According to r2SCAN+U, thallium calcium iron fluoride (Tl2CaFeF6) (No. 139) has a distance between the nearest iron and fluorine atoms of 2.01 Å, a distance between the nearest calcium and fluorine atoms of 2.23 Å and a distance between the nearest thallium and fluorine atoms of 3.04 Å.
According to r²SCAN, TaCuAl (Amm2) has a smallest copper–copper separation d_min of 2.38 Å, a distance between the nearest copper and aluminum atoms of 2.42 Å, a distance between the nearest tantalum and copper atoms of 2.85 Å and a distance between the nearest tantalum and aluminum atoms of 2.86 Å.
At the r²SCAN level, the Ti-Ir-Pt compound TiIrPt2 (No. 123) shows a smallest platinum–platinum separation d_min of 2.73 Å and a distance between the nearest titanium and iridium atoms of 2.73 Å.
At the r2SCAN+rVV10 level, cesium magnesium indium antimonide (Cs2MgInSb2) (No. 72) shows a distance between the nearest magnesium and antimony atoms of 2.94 Å, a distance between the nearest indium and antimony atoms of 3.06 Å and a distance between the nearest cesium and antimony atoms of 3.88 Å.
At the r2SCAN+rVV10 level, Cs10Po4S (I4/m) shows a distance between the nearest cesium and sulfur atoms of 3.59 Å and a distance between the nearest cesium and polonium atoms of 3.87 Å.
According to r2SCAN+U, lithium manganese ruthenium oxide (Li3MnRuO6) (No. 5) has a distance between the nearest manganese and oxygen atoms of 1.89 Å, a distance between the nearest ruthenium and oxygen atoms of 1.95 Å and a distance between the nearest lithium and oxygen atoms of 1.98 Å.
According to r2SCAN+rVV10, Cs2NaVSe4 (P21/m) has a distance between the nearest vanadium and selenium atoms of 2.25 Å, a distance between the nearest sodium and selenium atoms of 2.82 Å and a distance between the nearest cesium and selenium atoms of 3.56 Å.
At the r²SCAN level, the Sr-Ga-Sn compound SrGa2Sn (No. 62) shows a smallest gallium–gallium separation d_min of 2.50 Å, a distance between the nearest gallium and tin atoms of 2.79 Å and a distance between the nearest strontium and gallium atoms of 3.29 Å.
According to r²SCAN, strontium palladium bismuth antimonide (Sr2Pd6BiSb) (No. 12) has a distance between the nearest palladium and antimony atoms of 2.60 Å, a distance between the nearest palladium and bismuth atoms of 2.69 Å and a distance between the nearest strontium and palladium atoms of 3.27 Å.
According to r²SCAN, TiVCo2 (P4/mmm) has a distance between the nearest vanadium and cobalt atoms of 2.53 Å and a distance between the nearest titanium and cobalt atoms of 2.56 Å.
At the r²SCAN level, BaCu5Ga7 (Imm2) shows a distance between the nearest copper and gallium atoms of 2.54 Å, a smallest gallium–gallium separation d_min of 2.63 Å and a distance between the nearest barium and gallium atoms of 3.13 Å.
At the r2SCAN+rVV10 level, NaVO2(IO3)2·H2O (No. 4) shows a distance between the nearest hydrogen and oxygen atoms of 0.98 Å, a distance between the nearest vanadium and oxygen atoms of 1.61 Å, a distance between the nearest iodine and oxygen atoms of 1.79 Å and a distance between the nearest sodium and oxygen atoms of 2.34 Å.
According to r²SCAN, La2Ir7Al12 (P-6) has a distance between the nearest iridium and aluminum atoms of 2.45 Å and a distance between the nearest lanthanum and aluminum atoms of 3.13 Å.
At the r²SCAN level, the La-Co-Zn compound La4CoZn3 (No. 123) shows a distance between the nearest lanthanum and cobalt atoms of 3.13 Å and a distance between the nearest lanthanum and zinc atoms of 3.23 Å.
At the r2SCAN+rVV10 level, AuInSb (P3m1) shows a distance between the nearest gold and antimony atoms of 2.78 Å and a distance between the nearest gold and indium atoms of 2.80 Å.
According to r²SCAN, the Zr-Pd-Pt compound ZrPd2Pt5 (No. 69) has a distance between the nearest palladium and platinum atoms of 2.79 Å and a distance between the nearest zirconium and platinum atoms of 2.81 Å.
According to r2SCAN+rVV10, the Ca-In-Bi compound Ca2In3Bi3 (No. 47) has a smallest indium–indium separation d_min of 3.25 Å, a distance between the nearest calcium and bismuth atoms of 3.32 Å and a distance between the nearest indium and bismuth atoms of 3.40 Å.
At the r²SCAN level, scandium zinc tin nitride (Sc4ZnSnN2) (No. 187) shows a distance between the nearest scandium and nitrogen atoms of 2.20 Å, a distance between the nearest scandium and zinc atoms of 2.92 Å and a distance between the nearest scandium and tin atoms of 3.08 Å.
According to r²SCAN, Ag2AuAl (C2/m) has a distance between the nearest silver and aluminum atoms of 2.72 Å and a distance between the nearest gold and aluminum atoms of 2.77 Å.
At the r²SCAN level, MgNi5Sb (P4/mmm) shows a distance between the nearest nickel and antimony atoms of 2.53 Å, a distance between the nearest magnesium and nickel atoms of 2.54 Å and a smallest nickel–nickel separation d_min of 2.54 Å.
According to r2SCAN+rVV10, sodium plutonium bromide (NaPuBr4) (No. 12) has a distance between the nearest plutonium and bromine atoms of 2.82 Å and a distance between the nearest sodium and bromine atoms of 2.95 Å.
At the r²SCAN level, KPr(CO3)2 (C2/c) shows a distance between the nearest carbon and oxygen atoms of 1.27 Å, a distance between the nearest praseodymium and oxygen atoms of 2.40 Å and a distance between the nearest potassium and oxygen atoms of 2.83 Å.
At the r²SCAN level, palladium rhodium telluride (PdRhTe) (No. 62) shows a distance between the nearest rhodium and tellurium atoms of 2.56 Å and a distance between the nearest palladium and tellurium atoms of 2.64 Å.
At the r2SCAN+rVV10 level, potassium thallium bromide (KTlBr2) (No. 123) shows a distance between the nearest potassium and bromine atoms of 3.28 Å and a distance between the nearest thallium and bromine atoms of 3.28 Å.